Computed values

crystal; symmetry; case; functional; remark; result
diamond cubic Si; Fd-3m; In on Si's site next to Zn on Si's site, charge -1, atom: Si with 1 Zn at 2.32 Å and 3 Si at 2.33 to 2.36 Å, 2.3 Å from the defect; HSE06 ΔSCF on r2SCAN geometries; "such values missed their lab check; one k-point can split like atoms by about 0.3 eV; the frozen core may make Si's shifts 10 to 20% too large"; core-level Si 2p binding-energy shift (relative to the perfect crystal) -0.87 eV
aqueous cleavage of the Ge-S bond of Ge(OH)3-SGeH3 (a cluster model of sulfur-passivated germanium) by HF; -; microsolvated by 3 extra waters, 1 mol/L etchant, associative route; ωB97M-V/SMD//B3LYP-D4; "this method missed its lab check; a lower path may exist"; "Gibbs energy barrier at 25 °C (largest rise from the reactants or any minimum reached first) 79.9 kJ/mol; log10 of the Eyring rate per bond in s⁻¹ (25 °C, 1 mol/L of etchant) -1.2; log10 of the second-order Eyring rate constant per bond in L mol⁻¹ s⁻¹ (25 °C, dilute limit) -1.2"